DFT results

At the DFT (PBE) level, a (001)-oriented film of zinc tungstate (around 7 Å in thickness) shows an ionization energy of 7.59 eV. At the TPSS level, orthorhombic W3Ta3B2P2 (Amm2) (remark: doubtful: it includes the strain energy of another functional's geometry) shows a formation energy of -0.41 eV/atom. At the DFT (PBE) level, tetragonal indium bismuthide (P4/nmm) shows a density of states within about 0.2 eV of the Fermi level of 0.292 states/eV per atom and a mean Fermi velocity of 6.467 10⁵ m/s. At the r2SCAN meta-GGA level, a neutral Si-site vacancy (site 5 of 7) in monoclinic ordered Sn0.125Si0.875C (Cm) (supercell size: 32 atoms, reference: pure elements) shows a formation energy of 7.39 eV. At the PBE0 level, P substituting for S in Ga2SeS (P-6m2) (1 in 8) (remark: doubtful) shows a net spin moment of the cell of 0.500 μB and a largest spin moment on one atom of 0.126 μB. At the DFT (PBEsol) level, S-site Cl in a sheet of HfSnS2Se2 (Cl doping level: 25%) shows a density of states within about 0.4 eV of the Fermi level of 0.177 states/eV per atom. At the DFT (PBEsol) level, L21 Ni2MnSn shows a lattice constant a of 5.959 Å, a density of 9.133 g/cm³, a mean distance to the nearest neighbour of 2.581 Å and a shortest distance between two atoms of 2.581 Å. As measured, it has a = 6.046 Å (L2_1 Heusler austenite). At the DFT (PBEsol) level, the (110) surface of C11b Cr2Al (I4/mmm) (10.3 Å film) (remark: doubtful) shows a density of states within about 0.2 eV of the Fermi level of 0.835 states/eV per atom. According to SevenNet-0 (machine-learned potential), trigonal HfWC (P3m1) has an elastic constant C44 of 68.13 GPa, a Poisson's ratio (Hill average) of 0.362, a longitudinal speed of sound in a polycrystal of 4.922 km/s, a transverse speed of sound in a polycrystal of 2.289 km/s and an elastic Debye temperature of 315.8 K. At the r2SCAN meta-GGA level, tetragonal NiZnAl4 (100) (I422) (t_film = 12.1 Å) shows a surface energy of 1.22 J/m2. At the LAK level, orthorhombic TiGeO4 (010) (Cmmm) (t_film = 9.8 Å) shows an ionization energy of 7.83 eV. At the PET-MAD-S 1.6 (machine-learned potential) level, Cu6Zn (R-3m) shows a formation energy of -0.02 eV/atom.